Calculations on Al2Ni2PtCu (#38) with EAM (force field) yield a bulk modulus of 114 GPa.